DFT results

monoclinic platinum silver selenide Pt2AgSe4 (No. 10), Br_Se (next to 1 Ag and 3 Pt), 1 in 16; optB88-vdW; calculated HOMO-LUMO gap: 0.000 eV
rhombohedral barium scandium bismuth oxide Ba2ScBiO6 (No. 148), N_O, 1 in 18; PBEsol; calculated HOMO-LUMO gap: 0.000 eV
Mg8NiB31 (Cm); HSE06; calculated HOMO-LUMO gap: 0.000 eV
monoclinic ordered In0.625Ga0.375As (No. 6), Sn_As (site 4 of 8), 1 in 16; HSE06; calculated HOMO-LUMO gap: 0.000 eV
W3MoS2Se6 (P-6m2), N substituting for S, 1 in 6; r2SCAN+D3(BJ); calculated HOMO-LUMO gap: 0.000 eV
kesterite Cu2GeTe4Zn, Co_Cu (site 2 of 2), 1 in 10; PBEsol (remark: doubtful: the moment doesn't fit the electron count, so bands are partly filled on this k-mesh); calculated HOMO-LUMO gap: 0.000 eV
rhombohedral lead tin sulfide PbSnS2 (No. 166), Sb_Sn, 1 in 7; HSE06; calculated HOMO-LUMO gap: 0.000 eV; calculated widest DOS gap near the Fermi level E_F: 0.221 eV; vs expt.: undoped PbSnS2 (Pnma): optical gap = 1.05 eV
CdHg3Se3Te (R3m); HSE06; calculated HOMO-LUMO gap: 0.168 eV
rhombohedral ordered In0.5Al0.5P0.5Sb0.5 (No. 160), Va_P^0 (next to 3 Al and 1 In), 32-atom cell; LDA; calculated HOMO-LUMO gap: 0.000 eV
MgCeNi4 (F-43m); r2SCAN (remark: doubtful: the moment doesn't fit the electron count, so bands are partly filled on this k-mesh); calculated HOMO-LUMO gap: 0.000 eV
cubic intermetallic TiMnPtAl (No. 216), Ir_Pt, 1 in 8; LDA (remark: doubtful: the moment doesn't fit the electron count, so bands are partly filled on this k-mesh); calculated HOMO-LUMO gap: 0.000 eV
Ga7P4AsSb2 (Cm), neutral Ga vacancy (site 3 of 7), 28-atom cell; HSE06; calculated HOMO-LUMO gap: 0.000 eV
hexagonal calcium gold phosphide CaAuP (No. 194); rVV10; calculated HOMO-LUMO gap: 0.000 eV
rhombohedral cesium chromium telluride CsCrTe2 (No. 160); PBEsol+U; calculated HOMO-LUMO gap: 0.190 eV
tetragonal barium zirconium tin oxide Ba2ZrSnO6 (No. 139), F_O, 1 in 18; r2SCAN+D3(BJ); calculated HOMO-LUMO gap: 0.057 eV
tetragonal GaIn2PSb2 (No. 119), Va_Ga^0, 30-atom cell; r2SCAN+D3(BJ); calculated HOMO-LUMO gap: 0.000 eV
orthorhombic GeSi7Sn6 (No. 44), Bi_Sn (site 6 of 6), 1 in 12; LAK; calculated HOMO-LUMO gap: 0.000 eV
monoclinic Al4Ga4N7P (No. 6); TASK; calculated HOMO-LUMO gap: 0.728 eV
orthorhombic CdGeO4Zn (No. 24), Ge_i^0, 28-atom cell; vdW-DF-cx; calculated HOMO-LUMO gap: 0.468 eV
trigonal intermetallic SrSn2 (No. 164), As_Sn, 1 in 18; r2SCAN; calculated HOMO-LUMO gap: 0.000 eV
monoclinic Al2In3NP4 (No. 8), O_P (next to 1 Al and 3 In), 1 in 12; HSE06; calculated HOMO-LUMO gap: 0.000 eV
ordered Hf0.6Ti0.4S2, Cl_S (site 3 of 5) in a sheet, 1 in 20; HSE06; calculated HOMO-LUMO gap: 0.000 eV; highest spin magnetic moment among all atomic sites: 0.249 Bohr magnetons
cubic nickel orthosilicate (No. 227), Hf_Ni, 1 in 8; HISS; calculated HOMO-LUMO gap: 0.000 eV; total spin magnetic moment of the cell: 12 Bohr magnetons; highest spin magnetic moment among all atomic sites: 1.771 Bohr magnetons
15R-ZnS (R3m), Sb substituting for S (site 4 of 5), 20% Sb; LDA; calculated HOMO-LUMO gap: 0.000 eV